DFT results

Compound & System & Functional & Remark & Al 2p3/2 XPS binding energy referred to the vacuum level of the surface before adsorption and calibrated to a single measured peak [eV] \\
\hline
bare α-Al2O3(0001) & surface Al atom (bonded to 5 O; 0.7 Å below the adsorbate-free surface's top heavy atom) beside reacted AlEt3 (split into C2H5Al (on O) and 2 × C2H5 (on Al)), coverage 0.73 per nm² & r2SCAN ΔSCF on r2SCAN+rVV10 geometries & its lab check passed, but had no case like this; its calibration, in a metal, may not carry over; other products may be lower & 78.68 \\